First-principles data

r2SCAN run on Ni21InB20 (space group No. 221) finished: electrons per atom (filled shells, B 2p) = 2.8, band centre from the Fermi level (filled shells, B 2p) = -6.01 eV